Calculated properties

At the DD-r²SCANH with spin-orbit coupling level, Li2CuAsS4 (space group #82) shows a minimum direct energy gap less the fundamental gap with the dielectric-dependent hybrid DD-r²SCANH of 0.10 eV.